InP, H atom occupying a P lattice site, charge-neutral defect, H relaxed from the lattice site to an interstitial-like position next to a vacancy by r2SCAN + T-matrix (remark: not checked against measurements) -> minimum resonant phonon-scattering frequency, sharp or broad, from the phase shifts δ(ω) 1.5 THz
β-Si$_{3}$N$_{4}$ (space group P6$_{3}$/m), Zn atom occupying a Si lattice site, defect charge of -2 by r2SCAN + T-matrix (remark: not checked against measurements; the defect's scattering is probably a little low; a charged defect's resonance can depend on the cell's size; this method makes the pure crystal's conductivity far too high) -> minimum resonant phonon-scattering frequency, sharp or broad, from the phase shifts δ(ω) 4.6 THz
4H-SiC, Cr atom occupying a Si lattice site, 4H, Si(h) site, neutral charge state, 2 unpaired electrons by PBEsol (partly with r2SCAN force constants) + T-matrix (remark: not checked against measurements; leaves out scattering by the defect's spin or reorientation; from a small supercell, whose images affect the defect strongly) -> minimum resonant phonon-scattering frequency, sharp or broad, from the phase shifts δ(ω) 6.6 THz
zinc-blende BP (space group F-43m), H interstitial defect, defect charge of +1 by r2SCAN + T-matrix (remark: not checked against measurements; rough, as an atom is too loosely held to be harmonic; its structure depends on the supercell's size) -> minimum resonant phonon-scattering frequency, sharp or broad, from the phase shifts δ(ω) 3.5 THz
baddeleyite (ZrO$_{2}$), vacancy on the O sublattice, O3c site, q = 0 by PBEsol (partly with r2SCAN force constants) + T-matrix (remark: not checked against measurements; the change in the bonds probably reaches beyond the atoms calculated; the host's anharmonic force constants fit less well than usual; a lower structure may have been missed; this charge state may not be the stable one) -> minimum resonant phonon-scattering frequency, sharp or broad, from the phase shifts δ(ω) 3.2 THz
C (space group Fd-3m), Cr interstitial defect, charge state q = 0 by PBEsol (partly with r2SCAN force constants) + T-matrix (remark: not checked against measurements; from a small supercell, whose images affect the defect strongly; rough, as a distortion around the defect is nearly unstable) -> minimum resonant phonon-scattering frequency, sharp or broad, from the phase shifts δ(ω) 3.9 THz
wurtzite GaN (space group P63mc), interstitial Al, charge +1 by r2SCAN + T-matrix (remark: not checked against measurements; the defect's scattering is probably a little low; a charged defect's resonance can depend on the cell's size) -> minimum resonant phonon-scattering frequency, sharp or broad, from the phase shifts δ(ω) 1.9 THz
Ge, Zr at a substitutional site, neutral charge state, relaxed off-site Zr configuration by r2SCAN + T-matrix (remark: not checked against measurements) -> minimum resonant phonon-scattering frequency, sharp or broad, from the phase shifts δ(ω) 2.2 THz
MgO, Li interstitial defect, defect charge of +1 by r2SCAN + T-matrix (remark: not checked against measurements; the defect's scattering is probably a little low; a charged defect's resonance can depend on the cell's size) -> minimum resonant phonon-scattering frequency, sharp or broad, from the phase shifts δ(ω) 7.3 THz
AlN, Ti interstitial defect, +2 charge state with 2 unpaired e⁻ by r2SCAN + T-matrix (remark: not checked against measurements; the defect's scattering is probably a little low; a charged defect's resonance can depend on the cell's size; leaves out scattering by the defect's spin or reorientation) -> minimum resonant phonon-scattering frequency, sharp or broad, from the phase shifts δ(ω) 4.6 THz
corundum (Al$_{2}$O$_{3}$), Bi atom occupying an Al lattice site, charge state q = 0 by HSE06 (partly with r2SCAN force constants) + T-matrix (remark: not checked against measurements) -> minimum resonant phonon-scattering frequency, sharp or broad, from the phase shifts δ(ω) 2.9 THz
Si, Ir at a substitutional site, neutral charge state with 1 unpaired electron by PBEsol (partly with r2SCAN force constants) + T-matrix (remark: not checked against measurements; leaves out scattering by the defect's spin or reorientation; rough, as its electronic state depends on the k-points) -> minimum resonant phonon-scattering frequency, sharp or broad, from the phase shifts δ(ω) 1.8 THz
rutile SnO2 (space group P42/mnm), P on O's site, charge +3, P relaxed off the site, like an interstitial beside a vacancy by r2SCAN + T-matrix (remark: not checked against measurements; the defect's scattering is probably a little low; a charged defect's resonance can depend on the cell's size) -> minimum resonant phonon-scattering frequency, sharp or broad, from the phase shifts δ(ω) 2.1 THz
InN, O atom occupying a N lattice site, defect charge of +1 by HSE06 (partly with r2SCAN force constants) + T-matrix (remark: not checked against measurements; the defect's scattering is probably a little low; a charged defect's resonance can depend on the cell's size) -> minimum resonant phonon-scattering frequency, sharp or broad, from the phase shifts δ(ω) 5.7 THz
zinc-blende AlP (space group F-43m), In atom occupying an Al lattice site, charge state q = 0 by r2SCAN + T-matrix (remark: not checked against measurements) -> minimum resonant phonon-scattering frequency, sharp or broad, from the phase shifts δ(ω) 2.5 THz
zinc-blende GaP (space group F-43m), Ta on Ga's site, neutral, 2 unpaired electrons by PBEsol (partly with r2SCAN force constants) + T-matrix (remark: not checked against measurements; leaves out scattering by the defect's spin or reorientation; from a small supercell, whose images affect the defect strongly) -> minimum resonant phonon-scattering frequency, sharp or broad, from the phase shifts δ(ω) 2.1 THz
GaInZnO$_{4}$ (space group R3m), Au atom occupying a Zn lattice site, ordered approximant, net defect charge +1 e by r2SCAN + T-matrix (remark: not checked against measurements; the defect's scattering is probably a little low; a charged defect's resonance can depend on the cell's size; the real, disordered material conducts heat much less well) -> minimum resonant phonon-scattering frequency, sharp or broad, from the phase shifts δ(ω) 2.1 THz
GaAs, H atom occupying an As lattice site, charge state +2, H relaxed off-center by HSE06 (partly with r2SCAN force constants) + T-matrix (remark: not checked against measurements; the defect's scattering is probably a little low; a charged defect's resonance can depend on the cell's size; rough, as an atom is too loosely held to be harmonic) -> minimum resonant phonon-scattering frequency, sharp or broad, from the phase shifts δ(ω) 3.6 THz
InAs, vacancy on the In sublattice, defect charge of -3 by HSE06 (partly with r2SCAN force constants) + T-matrix (remark: not checked against measurements; the defect's scattering is probably a little low; a charged defect's resonance can depend on the cell's size; from a small supercell, whose images affect the defect strongly; a lower structure may have been missed; this charge state may not be the stable one) -> minimum resonant phonon-scattering frequency, sharp or broad, from the phase shifts δ(ω) 2.4 THz
beta-Ga2O3 (space group C2/m), Si on O's site, threefold (two tetrahedral Ga neighbors) O site, neutral, Si relaxed off the site by HSE06 (partly with r2SCAN force constants) + T-matrix (remark: not checked against measurements) -> minimum resonant phonon-scattering frequency, sharp or broad, from the phase shifts δ(ω) 3.0 THz
ZnO, Ce atom occupying a Zn lattice site, defect charge of +2 by HSE06 (partly with r2SCAN force constants) + T-matrix (remark: not checked against measurements; the defect's scattering is probably a little low; a charged defect's resonance can depend on the cell's size) -> minimum resonant phonon-scattering frequency, sharp or broad, from the phase shifts δ(ω) 1.4 THz
cubic BAs (space group F-43m), interstitial Ti, charge +1, 3 unpaired electrons by PBEsol (partly with r2SCAN force constants) + T-matrix (remark: not checked against measurements; leaves out scattering by the defect's spin or reorientation) -> minimum resonant phonon-scattering frequency, sharp or broad, from the phase shifts δ(ω) 6.5 THz
monoclinic HfO$_{2}$, H interstitial defect, defect charge of -1 by HSE06 (partly with r2SCAN force constants) + T-matrix (remark: not checked against measurements; the defect's scattering is probably a little low; a charged defect's resonance can depend on the cell's size; the host's anharmonic force constants fit less well than usual) -> minimum resonant phonon-scattering frequency, sharp or broad, from the phase shifts δ(ω) 3.0 THz
cubic BN, F atom occupying a N lattice site, charge state q = 0 by PBEsol (partly with r2SCAN force constants) + T-matrix (remark: not checked against measurements; from a small supercell, whose images affect the defect strongly; rough, as a distortion around the defect is nearly unstable) -> minimum resonant phonon-scattering frequency, sharp or broad, from the phase shifts δ(ω) 5.1 THz